Simulation summary

| Crystal | Case | Theory | Remark | Result |
|---|---|---|---|---|
| monoclinic HfO₂(001) hydroxylated to 7.6 bridged OH groups/nm² | Cl atom (in AlCl2; bonded to Al, and to Hf of the surface; accepting an H bond from O) of the adsorbed product of the step O-H* + AlCl3 → O-AlCl2* + HCl, coverage 0.95 per nm² | r2SCAN ΔSCF on r2SCAN+rVV10 geometries | not checked against measurements; the product may have lower forms | core-level Cl 2p3/2 binding-energy shift (relative to Cl bonded to Al in gaseous AlCl3) -2.65 eV; initial-state part of the Cl 2p3/2 shift (relative to Cl bonded to Al in gaseous AlCl3) -1.11 eV; final-state (screening) part of the Cl 2p3/2 shift (relative to Cl bonded to Al in gaseous AlCl3) -1.54 eV |
| clean (0001) face of Al₂O₃ in the alpha phase | Cl atom (in Cl4Nb; bonded to Nb, and to Al of the surface; one of 2 alike) of reacted NbCl5 (split into Cl4Nb (on Al and O) and Cl (on Al)), coverage 0.73 per nm² | HSE06 ΔSCF on r2SCAN+rVV10 geometries | not checked against measurements; other products may be lower | core-level Cl 2p3/2 binding-energy shift (relative to Cl bonded to Nb in gaseous NbCl5, a mean over 5 such atoms) -1.34 eV |
| bare rutile TiO2(110) | Cl atom (in Cl3Si; bonded to Si, and to Ti of the surface; Cl-Si 2.11 Å, Cl-surface Ti 2.67 Å) of the adsorbed product of the step Si2Cl6 → SiCl3* + SiCl3* (SiCl3 = trichlorosilyl), coverage 0.87 per nm² | HSE06 ΔSCF on r2SCAN+rVV10 geometries | not checked against measurements; the product may have lower forms | core-level Cl 2p3/2 binding-energy shift (relative to Cl bonded to Si in gaseous Si2Cl6) -0.77 eV |
| pristine ruthenium (0001) substrate | Cl atom (bonded to P, and to Ru of the surface; one of 2 alike) of intact adsorbed PCl3, coverage 0.99 per nm² | PBEsol ΔSCF on r2SCAN+rVV10 geometries | not checked against measurements; at best metastable, as a reacted form is lower | core-level Cl 2p3/2 binding-energy shift (relative to Cl bonded to P in gaseous PCl3, after adding the adsorbate-free surface's work function) -2.21 eV |